DFT results

Rb<sub>3</sub>SbSe<sub>4</sub> [I-43m] / PET-OMAD-S (machine-learned potential) / bulk modulus: 13 GPa
InAsO<sub>4</sub> (indium arsenate) [I4<sub>1</sub>/a] / DFT-LDA / bulk modulus: 176 GPa
MgCdZnSe3 [R3m] / DFT (PBEsol) / bulk modulus: 53 GPa
NbW<sub>3</sub> [Immm] / PET-OMAD-S (machine-learned potential) / bulk modulus: 257 GPa
Hf<sub>2</sub>AuC [R3m] / DFT (PBEsol) / bulk modulus: 169 GPa
Zn<sub>6</sub>ZrO<sub>8</sub> [Fm-3m] / rigid-ion Morse (force field) / bulk modulus: 139 GPa
SrLaAg<sub>2</sub>Ge<sub>2</sub> [P-3m1] / hybrid DFT (HSE06) (remark: doubtful: it relaxed to a cell whose proportions differ from the given one's by over 8%) / bulk modulus: 56 GPa
YHfZr<sub>2</sub> [P4/mmm] / PET-OMat-S (machine-learned potential) / bulk modulus: 69 GPa
HfTa<sub>2</sub>Nb<sub>3</sub>C<sub>6</sub> [P4/mmm] / DFT (PBEsol) / bulk modulus: 316 GPa
Ta<sub>2</sub>Zr<sub>2</sub>Ru [I4/mmm] / MACE-MPA-0 (machine-learned potential) / bulk modulus: 122 GPa
Ru<sub>3</sub>AuAl<sub>4</sub> [Pmmm] / PET-MAD-S 1.6 (machine-learned potential) / bulk modulus: 190 GPa
Na<sub>3</sub>Cu<sub>2</sub>AuC<sub>6</sub> [C2/m] / B3LYP / bulk modulus: 40 GPa